DFT results

Formula  System  Method  Remark  Quadrupole coupling C_Q of ¹⁷O [MHz]  Field-gradient asymmetry η
amorphous-phase InGaZnO4  O atom (of a hydroxyl; neighbours In at 2.23 Å (which has 5 O), In at 2.28 Å (6 O), In at 2.52 Å (6 O); H at 0.974 Å; 0.97 Å from the defect) at interstitial H (charge +1; as a hydroxyl; nearest metals In at 2.4 Å, In at 2.6 Å, Ga at 2.9 Å, In at 3.0 Å and Ga at 3.1 Å)  LAK on r2SCAN geometries  such values missed their lab check; a learned potential made the glass  -6.51  0.71